a regular Si atom (as a self-trapping site) near the interface of monoclinic HfO2(001) on amorphous SiO2 (0.6 Å into the amorphous SiO2 from interface 1, at a site bonded to 4 O) was studied in HSE06 (remark: one site in one model; a metastable level; includes a wider rearrangement of the stack; the carrier is trapped on other atoms nearby; this method missed its lab check), where its trap level E_t(-1/-2) above E_V of monoclinic HfO2 equals 4.75 eV, its thermodynamic transition level (-1/-2) below the monoclinic HfO2 CBM equals 0.93 eV, its (-1/-2) charge transition level above the a-SiO2 VBM equals 5.30 eV and its energy from the -1/-2 transition level up to the amorphous SiO2 CBM equals 2.18 eV.